Computed values

Within r²SCAN-L, a Hg_Ga center in Sc2Ag3Ga2 [C2/m, #12] (1/8 substitution) (remark: doubtful: it includes the strain energy of another functional's geometry) is found to have a substitutional energy of 1.06 eV.